r2SCAN+rVV10 predicts that a slab model of the monoclinic ZrO<sub>2</sub> (-111) surface (P21/c, free-standing, 6 cation layers) (bare, doped with 1 Ge for Zr per 44 Å² cell, dopants in the second cation layer) (remark: not checked against measurements) has an average effective coordination number (ECN) of germanium atoms of 5.5, an average Ge bond length of 1.922 angstrom, a ⟨q<sub>Bader</sub>⟩ of Ge of 2.49 e and a bond-vector change averaged over bonds far from the dopants of 0.04 angstrom.
r2SCAN+rVV10 predicts that a slab model of the monoclinic Hf<sub>0.5</sub>Zr<sub>0.5</sub>O<sub>2</sub> (-111) surface (P21/c, free-standing, 6 cation layers) (Hf and Zr in alternate planes, bare, doped with 1 Ge for Hf per 44 Å² cell, dopants in the outermost cation layer) (remark: not checked against measurements) has an average effective coordination number (ECN) of germanium atoms of 4.8, an average Ge bond length of 1.850 angstrom, a ⟨q<sub>Bader</sub>⟩ of Ge of 2.46 e and a bond-vector change averaged over bonds far from the dopants of 0.01 angstrom.